DFT results

compound; symmetry; functional; calculated band-gap energy [eV]
FeThBr; P-3m1, no. 164; HSE06 hybrid DFT; 0.00